First-principles data

At the r²SCAN level, the (10-1) surface of Mg2RhSi2 in C2/m shows a specific surface energy of 1.27 J/m2.

At the r²SCAN level, the (2 1 1) surface plane of Nb₆OsPt in No. 200 shows a specific surface energy of 2.78 J/m2.

At the r²SCAN level, the (120) surface of Sr2Au3Ge5 in Ibam shows a specific surface energy of 0.62 J/m2.

According to r²SCAN, the (0 2 1) surface plane of V₂₀BeSi₄C₇ in No. 35 has a specific surface energy of 3.06 J/m2.

According to r²SCAN, the (3 3 1̄) surface plane of Hg₂ZnTe₃ in No. 9 has a specific surface energy of 0.20 J/m2.

According to r²SCAN, the (1 3 0) surface plane of Y₂In in No. 194 has a specific surface energy of 0.95 J/m2.

According to r²SCAN, the (0 0 1) surface plane of Y₂SiS in No. 141 has a specific surface energy of 0.79 J/m2.

According to r2SCAN+rVV10, the (10-1) surface of GaSn16(BF4)7F28 in Cm has a specific surface energy of 0.18 J/m2.